Calculated properties

[PET-OMAD-S (machine-learned potential)] Be4 K1 Li2 Na1 P2 Sb2 [#8] (remark: doubtful: the cell and its end members may not have kept one structure): enthalpy of mixing ΔH_mix from the C2/m end members KNaLi2Be4P4 and KNaLi2Be4Sb4 = 22.38 meV per atom